Crystal & Case & Method & Remark & Result \\
\hline
amorphous Al₂O₃ film surface with an areal OH density of 7.2/nm² & reaction O-H* + Zr(NMe2)4 → O-Zr(NMe2)3* + HNMe2 (Zr(NMe2)4 = tetrakis(dimethylamido)zirconium), in-plane cell area 1.11 nm², pressure of the gas 10 Pa & transition-state theory on rev-vdW-DF2//r²SCAN+rVV10 & this method missed its lab check on sticking probabilities; crowded by its periodic images; includes a surface proton's move; one patch of a glass that a learned potential made; the slab has a lower form & base-10 logarithm of the per-site net rate in s⁻¹ at 150 °C, assuming no competing reactions 4.2; base-10 logarithm of the per-site net rate in s⁻¹ at 250 °C, assuming no competing reactions 4.1; base-10 logarithm of the per-site net rate in s⁻¹ at 350 °C, assuming no competing reactions 4.0; base-10 logarithm of the per-site net rate in s⁻¹ at 450 °C, assuming no competing reactions 3.1 \\
amorphous SiO₂ film surface with an areal OH density of 4.1/nm² & reaction O-[C4H12NSi]* + AlMe2(OiPr) → O-AlMe(OiPr)* + [C4H12NSi]Me (AlMe2(OiPr) = isopropoxodimethylaluminium) at a full inhibitor layer of bis(dimethylamino)dimethylsilane (bound by SiMe2(NMe2)2 + H* → SiC4H12N* + C2H7N; 2.1 per nm²), in-plane cell area 1.45 nm², pressure of the gas 10 Pa & transition-state theory on rev-vdW-DF2//r²SCAN+rVV10 & not checked against measurements; one patch of a glass that a learned potential made; the slab has a lower form; with estimated vibrations & base-10 logarithm of the per-site net rate in s⁻¹ at 150 °C, assuming no competing reactions -14.0; base-10 logarithm of the per-site net rate in s⁻¹ at 250 °C, assuming no competing reactions -12.0; base-10 logarithm of the per-site net rate in s⁻¹ at 350 °C, assuming no competing reactions -10.6 \\
Ru(0001) (clean surface) & reaction [I]* + HfCp(NMe2)3 → NMe2* + [I]Hf(C5H5)(NMe2)2 (HfCp(NMe2)3 = (cyclopentadienyl)tris(dimethylamido)hafnium) at a full inhibitor layer of iodoethane (bound by EtI → C2H4* + I* + ½ H2; 2.5 per nm²), in-plane cell area 1.57 nm², pressure of the gas 10 Pa & transition-state theory on r²SCAN+rVV10 & not checked against measurements; from a constrained structure, not a true saddle; the final products' energy is unknown; with estimated vibrations & base-10 logarithm of the per-site net rate in s⁻¹ at 150 °C, assuming no competing reactions -23.6; base-10 logarithm of the per-site net rate in s⁻¹ at 250 °C, assuming no competing reactions -20.4; base-10 logarithm of the per-site net rate in s⁻¹ at 350 °C, assuming no competing reactions -18.2 \\
amorphous HfO₂ film surface with an areal OH density of 6.7/nm² & reaction Hf(NO3)4 → Hf(NO3)3* + NO3*, in-plane cell area 1.19 nm², pressure of the gas 10 Pa & transition-state theory on r²SCAN+rVV10 & this method missed its lab check on sticking probabilities; a higher saddle may lie on the way; a lower, reacted state exists; one patch of a glass that a learned potential made; the product can fall back, so it assumes a further step that takes 1 s & base-10 logarithm of the per-site net rate in s⁻¹ at 150 °C, assuming no competing reactions 3.7; base-10 logarithm of the per-site net rate in s⁻¹ at 250 °C, assuming no competing reactions 3.2; base-10 logarithm of the per-site net rate in s⁻¹ at 350 °C, assuming no competing reactions 2.9; base-10 logarithm of the per-site net rate in s⁻¹ at 450 °C, assuming no competing reactions 2.4 \\
bare TiN(100) & reaction WF6 → WF5* + F* at a full inhibitor layer of aniline (bound by aniline → C6H6N* + ½ H2; 4.5 per nm²), 1.78 nm² cell, gas at 10 Pa & transition-state theory on optB88-vdW//r²SCAN+rVV10 & not checked against measurements; from a constrained structure, not a true saddle; other bonds change too; the top may be a constrained point on the way into the layer; with estimated vibrations & base-10 logarithm of the per-site net rate in s⁻¹ at 250 °C, assuming no competing reactions -8.0; base-10 logarithm of the per-site net rate in s⁻¹ at 400 °C, assuming no competing reactions -6.2; base-10 logarithm of the per-site net rate in s⁻¹ at 550 °C, assuming no competing reactions -4.9 \\
W(110) (clean surface) & reaction Hf(OiPr)4 → C12H27HfO4* + H* (by C-H scission; Hf(OiPr)4 = tetraisopropoxohafnium) at a full inhibitor layer of acetylacetone (enol) (bound by Hacac → C5H7O2* + ½ H2; 2.7 per nm²), in-plane cell area 1.48 nm², pressure of the gas 10 Pa & transition-state theory on r²SCAN+rVV10 & not checked against measurements; assumes that the H is carried off; with estimated vibrations & base-10 logarithm of the per-site net rate in s⁻¹ at 150 °C, assuming no competing reactions -20.0; base-10 logarithm of the per-site net rate in s⁻¹ at 250 °C, assuming no competing reactions -17.4; base-10 logarithm of the per-site net rate in s⁻¹ at 350 °C, assuming no competing reactions -15.6 \\
amorphous Si3N4 with 4.3 NH2 and 4.3 NH per nm² & reaction [C5H7O2]* + WF6 → F* + [C5H7O2]WF5 at a full inhibitor layer of acetylacetone (enol) (bound by Hacac + NH2* → C5H7O2* + NH3; 3.4 per nm²), 1.16 nm² cell, gas at 10 Pa & transition-state theory on r²SCAN+rVV10 & not checked against measurements; a higher saddle may lie on the way; an unconfirmed saddle; its edge-sharing tetrahedra may be unusually reactive; one patch of a glass that a learned potential made; the slab has a lower form; with estimated vibrations & base-10 logarithm of the per-site net rate in s⁻¹ at 250 °C, assuming no competing reactions -24.7; base-10 logarithm of the per-site net rate in s⁻¹ at 400 °C, assuming no competing reactions -19.0; base-10 logarithm of the per-site net rate in s⁻¹ at 550 °C, assuming no competing reactions -15.3 \\